Calculated properties

[LDA] GaAl2As3 [Cmc21, #36]: directionally averaged hole effective mass (harmonic mean) = 0.222 m_0